Q: What does r²SCAN+U+rVV10 give for I4 Li2 Mn1 in I-42m, #121?
A: The average Bader volume of Li is 4.2 Å³, the average Bader volume of Mn is 16.0 Å³ and the average Bader volume of I is 55.6 Å³.

Q: What does r²SCAN give for Mn5Rh6Ga in Immm?
A: The average Bader charge of Mn is 0.83 e, the average Bader charge of Rh is -0.78 e and the average Bader charge of Ga is 0.55 e.

Task: estimate the r²SCAN result for Cu2 Ir1 Ni1 in P4mm, #99.
Answer: interband imaginary permittivity ε″ at 0.5 eV 86, interband imaginary permittivity ε″ at 0.75 eV 89, interband imaginary permittivity ε″ at 1 eV 68, interband imaginary permittivity ε″ at 1.25 eV 56, interband imaginary permittivity ε″ at 1.5 eV 41 and interband imaginary permittivity ε″ at 2 eV 23

Q: What does r²SCAN+U give for Ga4 Mg1 Ni1 O8 in R3m, #160?
A: The separation of the two highest valence bands in the VBM spin channel is 0.00 eV.